UNiRbTe3 [P21/m]; r²SCAN+rVV10; EF-referenced center of mass of the occupied U 5f partial DOS -0.71 eV; 5s-projected electron count per Te site in the occupied bands 1.7; EF-referenced center of mass of the occupied Te 5s partial DOS -10.97 eV; 5p-projected electron count per Te site in the occupied bands 4.5; EF-referenced center of mass of the occupied Te 5p partial DOS -2.64 eV